Computed values

| Compound | Symmetry | System | Theory | Remark | Result |
|---|---|---|---|---|---|
| SnSiGe2 | Fmm2 | +4.5% equibiaxial strain in (010) | DFT-r2SCAN | - | calculated energy band gap 0.0 eV |
| L12 Ni3Pd | Pm-3m | - | rVV10 | - | lowest optical-branch frequency at the BZ center (negative for an imaginary mode) 157.2 1/cm |
| V3ReW2P6 | P-31m | - | DFT-PBEsol | - | density of states N(E) averaged over approximately EF ± 0.4 eV 0.434 states/eV per atom; Hill shear modulus 154.6 GPa; Young's modulus (Voigt–Reuss–Hill average) 377.8 GPa; highest zone-center phonon frequency of the computed cell 454.6 1/cm; alloy formation enthalpy from the P-3m1 parent compounds VWP2 and VReP2 -8.156 meV atom⁻¹; Poisson's ratio from the Hill-averaged bulk and shear moduli 0.222 |
| Zn5S4Te | I-4m2 | - | DFT (LDA) | - | elastic tensor component C13 63.71 GPa; elastic tensor component C33 103.2 GPa; elastic tensor component C44 44.90 GPa; Poisson's ratio from the Hill-averaged bulk and shear moduli 0.311; aggregate compressional wave velocity VP 5.064 km s⁻¹; transverse elastic wave velocity in the polycrystal 2.654 km s⁻¹ |
| Ca3Ga2O6 | I4/mmm | - | MACE-MPA-0 (machine-learned potential) | without LO-TO splitting | top zone-centre optical mode 666 1/cm |
| TaMoW2 | P2/m | - | DFT-r2SCAN | - | electron-phonon resistivity at 300 K 5 μΩ·cm |
| Y3C | Immm | - | DFT-HSE06 | - | density of states N(E) averaged over approximately EF ± 0.2 eV 0.877 states/eV per atom; ⟨vF⟩ 2.435 10⁵ m/s |
| MgPbF6 | Fm-3m | - | DFT-r2SCAN | - | calculated direct gap Eg,dir 3.780 eV |